A pair made of H in an interstitial position and a missing Si atom (Hᵢ–v_Si) in alpha-quartz silica in P3₂21, No. 154 (total spin moment of 1 μB in the 0 charge state and 0 μB in the -1 charge state, with a metastable structure in the -1 charge state) was studied in DD-r²SCAN (remark: such values missed their lab check), where its Franck–Condon shift dFC in charge state 0, from the geometry of charge state -1 equals 2.34 eV and its Franck–Condon shift dFC in charge state -1, from the geometry of charge state 0 equals 2.35 eV.

interstitial B near the interface of HfO2/SiO2 on Si(001) (model 2) (0.0 Å into the amorphous SiO2 from interface 3, the second interface of SiO2 with HfO2, bonded to 2 O at charge +3, bonded to 2 Hf + 1 O at charge -1) was studied in TASK (remark: one site in one model; shallow levels aren't counted; includes a wider rearrangement of the stack; the defect moves or rebonds away from this site; its depth differs with its charge), where its equilibrium charge state for any Fermi level position in the Si gap equals 1 e.

An O atom (neighbours Ga at 1.89 Å (which has 5 O), Zn at 2.07 Å (5 O), Zn at 2.09 Å (4 O), In at 2.14 Å (5 O)) in a-In–Ga–Zn–O with cation ratio In:Ga:Zn = 2:1:1 (quenched sample no. 6, free of defects, convolved with a 1 eV broadening function, energies calibrated on the observed peak of ZnO) was studied in r²SCAN with a full core hole (remark: such values missed their lab check; a learned potential made the glass), where its leading-edge position of the O K-edge XAS at σ_abs = 0.25 Mb equals 532.36 eV, its intensity-weighted mean energy of the O K-edge absorption (528–548 eV) equals 538.38 eV, its location of the 1st of 2 maxima in the O K-edge absorption cross-section equals 534.4 eV and its absorption peak position E_peak at the O K edge (peak 2 of 2) equals 537.1 eV.

Within RPBE//r²SCAN+rVV10, the reaction O(surface) + 2 HF(g) → 2 F(surface) + H2O(g) on rearranged form of fluorinated hexagonal La₂O₃(0001), with F, after replacing 1.7 O per nm² by 2 F each (1.20 nm² surface cell) (remark: not checked against measurements) is found to have a mean energy of reaction for building up this coverage from zero of -1.45 eV and an average ΔE of reaction over the coverage range from 0.8 per nm² to the present coverage of -1.82 eV.

Within rev-vdW-DF2, RhH(CO)₄* → Rh(CO)₄* + H* on Rh(111) (remark: it probably has a faster way to split) is found to have a dTS(Rh-H), breaking bond of 2.20 Å, an absolute value of the transition-state imaginary frequency, frozen slab of 262 cm-1, a net atomic Bader charges summed over the adsorbate in the transition state of -0.52 e and a zero-point vibrational energy correction to the forward reaction barrier of -0.03 eV.

Within r²SCAN+rVV10, a surface Hf atom (bonded to 6 O, and to Cl of the adsorbate; 1.1 Å below the adsorbate-free surface's top heavy atom; one of 2 alike) beside reacted AlCl3 (split into AlCl2 (on Hf and O) and Cl (on Hf)) on hydroxylated m-HfO₂(001) slab with 7.6 bridge-bonded OH per nm² of surface (surface coverage 0.95 nm⁻²) (remark: other products may be lower) is found to have a min. Hf-O bond distance of 1.91 Å, a largest bonded Hf–O distance of 2.39 Å and a Hf–Cl bond length to the adsorbate of 2.68 Å.

A pair made of a missing Hf atom and Ti at the Hf position (v_Hf–Ti_Hf) in zircon-type hafnium silicate (charge -1, spin 1/2, about C1 symmetry, nucleus: O with 1 Si at 1.63 Å and 2 Hf at 2.11 to 2.33 Å, 2.69 Å from the atom with the most spin) was studied in PBEsol on HSE06 geometries (remark: this charge is never the stable one), where its ¹⁷O hyperfine coupling (Axx + Ayy + Azz)/3 equals -5.58 MHz, its ¹⁷O dipolar hyperfine coupling T (A∥ = a_iso + 2T) equals -9.70 MHz, its e²qQ/h for ¹⁷O equals 2.72 MHz and its atomic spin population (Voronoi partitioning) equals 0.059 electrons.

Within PBEsol on HSE06 geometries, a pair made of N at the O position and N at the O position (N_O–N_O) in cubic yttrium oxide (charge +1, spin 1/2, about C2 symmetry, nucleus: Y with 4 O at 2.25 Å and 2 N at 2.27 Å, 2.27 Å from the atom with the most spin) is found to have an atomic spin population (Voronoi partitioning) of 0.003 electrons.

Al at the Pd position (Al_Pd) in Pd₂Si (palladium silicide) in P6̄2m, No. 189 (most stable of the symmetry-inequivalent sites) was studied in RPBE on r²SCAN geometries (remark: not checked against measurements), where its heat of solution of aluminum (references: bulk Al and bulk Pd) equals 0.37 eV.

An O atom (neighbours In at 2.05 Å (which has 5 O), In at 2.14 Å (6 O), In at 2.20 Å (6 O)) in amorphous In-Zn oxide (In:Zn = 5:1) (defect-free, quenched sample 5, 1 eV broadening, energy scale calibrated to ZnO's measured peak) was studied in r²SCAN with a full core hole (remark: such values missed their lab check; a learned potential made the glass), where its leading-edge position of the O K-edge XAS at σ_abs = 0.25 Mb equals 531.16 eV, its intensity-weighted mean energy of the O K-edge absorption (528–548 eV) equals 538.25 eV, its location of the 1st of 3 maxima in the O K-edge absorption cross-section equals 533.2 eV, its absorption peak position E_peak at the O K edge (peak 2 of 3) equals 536.4 eV and its photon energy at the 3rd of 3 O K-edge absorption maxima equals 540.0 eV.

Within DFT-r2SCAN, an H atom (neighbours In at 1.85 Å (which has 5 O), In at 1.97 Å (4 O); nearest O at 2.83 and 2.89 Å) at an O vacancy holding one H (charge -1; as H on metal; the missing O was bonded to 3 In and 1 Ga; nearest metals In at 2.1 Å, In at 2.2 Å, Ga at 2.5 Å, In at 2.7 Å and In at 3.6 Å) in non-crystalline In-Ga oxide of metal composition In:Ga = 3:1 (remark: such values missed their lab check, which had only other elements; a learned potential made the glass; it may ionize in a larger cell; metals trap two of the electrons, and in HSE06 such forms are almost never as stable as charge +1) is found to have a ²H C_Q of 0.064 MHz and a η (EFG) of 0.13.

a Si dangling-bond site (neighbours: two O, one Ge) near the SiO₂-on-Ge(001) interface (at a depth of 1.1 Å in amorphous SiO₂ from interface 2) was studied in DFT-HSE06 (remark: one site in one model), where its total spin magnetisation in charge state +1 equals 0.00 Bohr magnetons, its length of the shortest bond formed by the Si atom, with O, charge state +1 equals 1.586 Å and its IAO charge of the Si atom, charge state +1 equals 1.46 e.

An N atom (in C6H18N3Zr; bonded to 2 C and Zr, and to Ti of the surface; one of 2 alike) of the adsorbed product of the step Zr(NMe2)4 → Zr(NMe2)3* + NMe2* on bare TiN(100) surface (surface coverage 0.86 nm⁻²) was studied in r²SCAN ΔSCF on r²SCAN+rVV10 geometries (remark: its lab check passed, but had no case like this; the program warned about the relaxation's electronic state; the product may have lower forms; the hole is probably overscreened in this small cell), where its EB(N 1s) (EF = 0, calibrated to one experimental line) equals 399.14 eV, its N 1s chemical shift referenced to the substrate's own N 1s line equals 1.92 eV and its relaxation contribution to the N 1s chemical shift with respect to the substrate peak equals 1.11 eV.

WC (tungsten carbide) in P6̄m2, No. 187 (structure type WC, shear plane (0001), shear direction [21̄1̄0], other σij = 0) was studied in RPBE (remark: the same calculation in r2SCAN missed its lab check; in r2SCAN an instability sets in before the peak), where its ideal shear strength (first maximum of the true stress) equals 41.5 GPa.

O in an interstitial position (Oᵢ) in PtAl₂ (platinum dialuminide) in Fm3̄m, No. 225 (in 1 bar H₂O + 1 bar H₂, provided no compound precipitates) was studied in RPBE on rescaled r²SCAN geometries (remark: not checked against measurements; the lowest interstitial has a host atom off its site, which may take a high barrier to reach; in the undisturbed crystal it would dissolve less, bind to vacancies more strongly and perhaps move faster), where its log₁₀ solubility of O (O/host atomic ratio) at 100 °C equals -6.8, its log₁₀ solubility of O (O/host atomic ratio) at 400 °C equals -4.0 and its log₁₀ solubility of O (O/host atomic ratio) at 800 °C equals -2.6.

wurtzite GaN with Fe on 4.17% of the cation sites (stress-free, one quasi-random Ga46Fe2N48 cell) was studied in DFT-HSE06 (remark: not checked against measurements), where its lattice parameter a equals 3.187 Å and its lattice constant c equals 5.179 Å.

Within RPBE//rev-vdW-DF2, cyclo[C(CHCH₂)CCHCHCH] adsorbate on the Al-terminated (100) surface of NiAl (remark: the same calculation in rev-vdW-DF2 missed its lab check) is found to have a formation energy w.r.t. CH₄(g) + H₂(g) of 7.94 eV.

C in an interstitial position (Cᵢ) in 2H-molybdenum diselenide in P6₃/mmc, No. 194 was studied in r²SCAN+rVV10, where its Q_Bader(C), q = +1 equals -1.05 e.

CF₂ on the bare IrO₂(110) surface (coverage 0.83 per nm², reacted: split into CF (on Ir and O) and F (on Ir), 1 C-F bond opened) was studied in vdW-DF2 (remark: the same calculation in r2SCAN+rVV10 missed its lab check; the thin slab distorts; other products may be lower), where its reactive adsorption energy from the gas (negative if exothermic) equals -4.10 eV.

the intermediate in the aqueous cleavage of the Si-O bond of Si(OH)3-OH by OH⁻ (4 further explicit waters, etchant at 1 mol/L, associative path; at this point: adduct) was studied in ωB97M-V/SMD//B3LYP-D4, where its Wiberg bond order (WBO) of the silicon–oxygen bond to the leaving group equals 0.65, its central Si atomic charge (IAO) equals 1.86 e and its intrinsic atomic orbital (IAO) charge of the departing oxygen equals -0.90 e.

Within HISS, a pair made of H in an interstitial position and C at the O position (Hᵢ–C_O) in monoclinic gallium oxide (at the O site with 3 Ga neighbors (average distance 1.91 Å), spin moment 1 μB in the +2 charge state and 0 μB in the +1 charge state, with the +1 charge state in a metastable structure) (remark: it has rearranged away from the named sites; one charge is never the lowest (negative U)) is found to have a configuration-coordinate difference ΔQ between the q = +2 and q = +1 equilibrium geometries of 3.57 amu^½ Å and a peak atomic displacement for the +2/+1 charge-state pair of 0.57 Å.

Within DFT-r2SCAN, an O atom (bonded to 2 In and 2 Zn; 2.97 Å from the defect) at interstitial H (charge -1; as a hydroxyl; nearest metals In at 2.5 Å, In at 2.6 Å, Zn at 2.6 Å, Zn at 2.7 Å and Zn at 2.7 Å) in amorphous In-Ga-Zn oxide (In:Ga:Zn = 3:1:2) (remark: such values missed their lab check; a learned potential made the glass; metals trap two of the electrons, and in HSE06 such forms are almost never as stable as charge +1; includes a lasting rearrangement of the glass) is found to have a ¹⁷O quadrupolar coupling constant C_Q of -2.74 MHz and a η (EFG) of 0.86.

Within r²SCAN ΔSCF on r²SCAN+rVV10 geometries, an N atom (bonded to H, and to 2 Si and 2 Ti of the surface) of intact adsorbed NH on bare C54-TiSi2(001) (coverage 0.64 per nm²) (remark: its lab check passed, but had no case like this; the thin slab distorts; the surface is metastable, as it has a lower form) is found to have an EB(N 1s) (EF = 0, calibrated to one experimental line) of 398.68 eV.

Within DFT-HSE06, Be on C's site next to Si on C's site in C in Fd-3m (in its lowest form at each charge) is found to have a defect relaxation volume in charge state -1 at EF = E_VBM of 11.2 Å³, a V_rel (q = -1, EF = CBM) of 10.4 Å³, a dE_f/dε_∥ ((001) biaxial strain, tension positive, charge state -1, EF = E_VBM) of -580 meV/%, a strain derivative of the defect formation energy for uniaxial stress along [110] (tensile strain positive), charge state -1, EF at the VBM, minimum over defect orientations of -356 meV/% and a max ∂E_form/∂ε for [110] uniaxial stress, tension positive, maximum taken over orientations, charge state q = -1, εF = VBM of -218 meV/%.

Within harmonic transition-state theory on RPBE//rev-vdW-DF2, the reaction Ni(CH2CHCH2)(Cp)* → Ni(Cp)* + CH2CHCH2* on Si-terminated NiSi2(111) precovered with 5.2 H per nm² (1.15 nm² cell) (remark: the layer rearranges into a higher form than its reference, and a lower one may exist; DFT didn't follow the whole path; may be too fast, as any rise to the separated fragments isn't counted) is found to have a log10 of the rate constant of the forward reaction in s⁻¹ at 200 °C of 8.9, a log10 of the rate constant of the forward reaction in s⁻¹ at 300 °C of 9.8, a log10 of the rate constant of the forward reaction in s⁻¹ at 400 °C of 10.5 and a log10 of the reactive sticking coefficient at 300 °C, neglecting site blocking by the layer of -7.6.

An O atom (bonded to 1 In and 2 Ga; 2.56 Å from the defect) at an O vacancy with one H 2.9 Å away (charge -1; as H on metal; the missing O was bonded to 1 In and 2 Ga; the metals nearest to the vacant site are Ga at 1.4 Å, Ga at 1.6 Å, In at 2.2 Å, Ga at 2.8 Å and Ga at 3.5 Å) in a-In–Ga–Zn–O with cation ratio In:Ga:Zn = 2:3:1 was studied in LAK on r²SCAN geometries (remark: such values missed their lab check; a learned potential made the glass; metals trap two of the electrons, and in HSE06 such forms are almost never as stable as charge +1), where its ¹⁷O quadrupolar coupling constant C_Q equals 4.19 MHz.

B diffusion along the coincidence interface of Cu(111) with bcc Ta(110) (matched at 14:10 surface cells, rotated by 10.2°, Ta strained by 3.1% and -2.7%) was studied in DFT-PBEsol (remark: the same calculation in r2SCAN missed its lab check; an idealized interface), where its energy difference between substitutional B and the most stable state of B there equals 0.66 eV and its interstitial boron energy relative to the most stable boron state there equals 0.00 eV.

An O atom (bonded to 1 In and 1 Ga; to 2 In and 1 Ga without the defect; 2.73 Å from the defect) at an O vacancy holding one H (charge +1; as H on metal; the missing O was bonded to 2 In and 2 Ga; nearest metals Ga at 1.8 Å, Ga at 2.1 Å, In at 2.5 Å, In at 2.6 Å and In at 3.6 Å) in a-In–Ga–Zn–O with cation ratio In:Ga:Zn = 3:2:1 was studied in LAK on r²SCAN geometries (remark: such values missed their lab check; a learned potential made the glass), where its ¹⁷O quadrupolar coupling constant C_Q equals 5.74 MHz.

PtSi (platinum silicide) in Pnma, No. 62 (MnP structure with b < a < c, sheared on the (010) plane in the [001] direction, remaining stresses relaxed to zero) was studied in DFT-PBEsol (remark: in r2SCAN the structure is unstable, or nearly so, even before it's strained), where its τ_true(γ = 1.4%) equals 1.31 GPa, its τ_true(γ = 3.5%) equals 3.26 GPa, its τ_true(γ = 7%) equals 6.24 GPa, its τ_true(γ = 10.5%) equals 8.70 GPa, its τ_true(γ = 14%) equals 10.3 GPa and its τ_true(γ = 16.2%) equals 10.6 GPa.

Within HSE06+rVV10 on r²SCAN+rVV10 geometries, single Sr atom on a suspended 1T-PtSe₂ monolayer containing a single Pt vacancy (remark: not checked against measurements; the atom pulls one of the sheet's from its place; a trap on the path costs more to leave; from below, a trap on the path costs more to leave; leaving the opening costs more) is found to have an activation energy for passing through the sheet from above, starting from the landing site of 1.33 eV and a penetration barrier from below, relative to the landing site of 0.98 eV.

Within DFT-r2SCAN, an O atom (neighbours Ga at 1.83 Å (which has 4 O), Ga at 1.83 Å (4 O), Zn at 1.92 Å (4 O)) in amorphous In-Ga-Zn oxide (In:Ga:Zn = 1:3:2) (defect-free, quenched sample 8) (remark: not checked against measurements; a learned potential made the glass) is found to have an initial-state O 1s core-level binding energy shift relative to the O average in the defect-free film of -0.03 eV.

Within ωB97M-V/SMD//B3LYP-D4, the first transition state in the aqueous cleavage of the Si-O bond of SiH(CH3)2-OSiH3 (a cluster model of a silylated oxide or low-k film) by OH⁻ (3 further explicit waters, etchant at 1 mol/L, associative path; at this point: Si-O forms) is found to have a Wiberg bond order (WBO) of the silicon–oxygen bond to the leaving group of 0.62, a central Si atomic charge (IAO) of 1.38 e, an intrinsic atomic orbital (IAO) charge of the departing oxygen of -1.03 e and a WBI of the forming Si–O bond of 0.14.